Computed values

Formula	Symmetry	Case	Method	Calculated minimum direct energy gap [eV]
Ca₄OS₃	Pmn2₁, #31	+3.6% shear, axes [100] and [010]	GGA-PBEsol	2.809